Calculated properties

Compound & System & Method & Shortest C-Ru distance [Å] & Bader charge of the C solute [e] & Voronoi volume of the C solute [Å³] \\
\hline
asymmetric 52.2° Σ75 (3 -4 0)/(2 -11 10) grain boundary of CsCl-type RuAl with interstitial carbon & site ranked 65 of 125 by stability with a machine-learned interatomic potential (1 = most stable), 0.75 solute atoms/nm² & r²SCAN & 1.97 & -1.86 & 8.1 \\
interstitial C at the hcp Ru (12 -10 -2 3)/(-4 -6 10 13) asymmetric 53° boundary & site ranked 24 of 123 by stability with a machine-learned interatomic potential (1 = most stable), 0.77 solute atoms/nm² & r²SCAN & 1.95 & -0.81 & 9.1 \\